According to r²SCAN, Ir$_{16}$La$_{16}$Si$_{8}$S (P1, no. 1) (no spin) has a ρ$_{calc}$ of 10.37 g/cm³, a cohesive energy per atom of 6.23 eV/atom and a N(E$_{F}$) of 0.521 per eV per atom.
At the r2SCAN+rVV10, against HSE06's band edges level, Br$_{\mathrm{S}}$ in tungstenite (tungsten disulfide) (P6$_{3}$/mmc, no. 194) shows a donor level below the CBM of 0.43 eV, an E$_{A}$ − E$_{V}$ of 1.51 eV and a deepest defect level measured from the nearest band edge of 0.43 eV.
According to r²SCAN, Sr7Ag3 (P63mc) has a ρ$_{calc}$ of 3.82 g/cm³ and a cohesive energy per atom of 2.29 eV/atom.
At the r²SCAN level, Fe5AlSi4 (P212121) shows a largest site-resolved magnetic moment of 1.56 μ_B, a μ_0M_s of 0.67 T, an unsigned degree of spin polarisation at E$_{F}$ of 69 % and an energy gain of the FM state over the most stable alternative spin configuration of 15 meV per magnetic atom.
According to r2SCAN+rVV10, the (10-12) surface of La10Sb3Te3 (P-62m) has a specific surface energy of 0.94 J/m2.
According to r2SCAN+D4, HfTeSe$_{4}$ (Cmc2$_{1}$, no. 36) has a V/N of 28.1 Å³/atom.
At the r2SCAN+U level, Cr$_{7}$InCa$_{8}$F$_{40}$ (P$\bar{1}$, no. 2) shows an incompressibility of 72 GPa.
At the r²SCAN level, the (2 1 1) surface of Ir$_{3}$Y$_{5}$ (P4/ncc, no. 130) shows a specific surface energy of 1.23 J/m2.
According to the study of a defect (r2SCAN, against HSE06's band edges), Tl$_{\mathrm{Mg}}$ in zincblende magnesium sulfide has a defect formation energy E$_{f}$ (E$_{F}$ at midgap, most favorable chemical potentials) of 0.63 eV.
According to r2SCAN+rVV10, NaGe$_{3}$Te$_{4}$ (Cmmm, no. 65) has a V/N of 26.6 Å³/atom.
According to r2SCAN+rVV10, AlYSe$_{3}$ (P2$_{1}$/c, no. 14) has a magnetization M of 0.00 μ_B/atom.
According to r²SCAN, Zr$_{2}$Sc$_{6}$O (P$\bar{3}$m1, no. 164) has a V/N of 21.5 Å³/atom.
According to HSE06+D3, InGa$_{3}$N$_{20}$O$_{56}$ (I$\bar{4}$, no. 82) has an E$_{f}$ of -0.38 eV/atom.
At the G0W0 with spin-orbit coupling level, AlBa$_{3}$Sb$_{3}$ (Cmce, no. 64) shows a calculated band gap of 1.08 eV.
According to r²SCAN, Rb2InGe4As7 (Cm) has a ρ$_{calc}$ of 4.54 g/cm³, a formation energy ΔE$_{cp}$ relative to the most competing phases of 38 meV atom⁻¹, a cohesive energy per atom of 3.09 eV/atom and a N(E$_{F}$) of 0.08 per eV per atom.
According to r²SCAN, the (1 0 0) surface of Os$_{4}$Ta$_{3}$Mg (I4/mmm, no. 139) has an electron work function of 4.83 eV.
At the r²SCAN level, Pd$_{7}$Fe (I4/mmm, no. 139) shows a ρ$_{calc}$ of 11.34 g/cm³, a formation energy ΔE$_{cp}$ relative to the most competing phases of 5 meV atom⁻¹, a cohesive energy per atom of 4.28 eV/atom and a N(E$_{F}$) of 0.73 per eV per atom.
According to r²SCAN, the (01$\bar{1}$8) surface of Rh$_{6}$Nb$_{7}$ (R$\bar{3}$m, no. 166) has a specific surface energy of 2.53 J/m2.
At the r²SCAN level, AgIn2AsTe2 (I-4m2) shows a ρ$_{calc}$ of 5.76 g/cm³, a formation energy ΔE$_{cp}$ relative to the most competing phases of 11 meV atom⁻¹ and a cohesive energy per atom of 2.88 eV/atom.
At the r2SCAN+rVV10 level, AlCdBO$_{4}$ (Pnma, no. 62) shows a ρ$_{calc}$ of 5.15 g/cm³, a formation energy ΔE$_{cp}$ relative to the most competing phases of 10 meV atom⁻¹ and a cohesive energy per atom of 5.77 eV/atom.
According to r2SCAN+rVV10, SnNa$_{3}$Sb$_{3}$ (P2$_{1}$/c, no. 14) has an incompressibility of 14 GPa.
According to r2SCAN+rVV10, AgSrTeF (P4/nmm, no. 129) has a V/N of 22.3 Å³/atom.
According to r²SCAN, Hf$_{6}$C$_{5}$ (C2/m, no. 12) has a shear modulus of 166 GPa and a Young modulus of 394 GPa.
At the HSE06 level, titanium orthosilicate (TiSiO$_{4}$) (F$\bar{4}$3m, no. 216) shows a calculated band gap of 5.88 eV.
At the r²SCAN level, a dilute Sr solute in Ti5Si4 (Pnma) shows a heat of solution of strontium on the titanium sublattice of 2.14 eV, a heat of solution of strontium on the titanium sublattice at the solubility limit of 2.58 eV and a misfit volume of substitutional strontium on the titanium sublattice of 19.0 Å3.
According to r²SCAN, the (1 0 0) surface of SnY$_{3}$C (Pm$\bar{3}$m, no. 221) has a specific surface energy of 1.06 J/m2.
At the r2SCAN+rVV10 level, Zn$_{5}$SeS$_{4}$ (I$\bar{4}$m2, no. 119) shows a hydrogenic donor ionization energy E$_{D}$ of 36.1 meV, a donor Bohr radius of 23.2 Å and an ε$_{static}$ (point-charge screening) of 8.6.
At the r²SCAN level, AlHf$_{4}$C$_{2}$ (Cmcm, no. 63) shows a shear modulus of 115 GPa and a Young modulus of 280 GPa.
According to r²SCAN, WAl$_{31}$O$_{48}$ (R3, no. 146) has a V/N of 8.6 Å³/atom.
According to r²SCAN, Nd2InTe (Cmcm) has an incompressibility of 59 GPa.
At the r²SCAN level, the (1 1 1) surface of Ni$_{3}$Si$_{2}$ (Cmcm, no. 63) (no spin) shows a specific surface energy of 1.99 J/m2.
According to r²SCAN, ZnCdTe$_{2}$ (I$\bar{4}$2d, no. 122) has an E$_{f}$ of -0.57 eV/atom.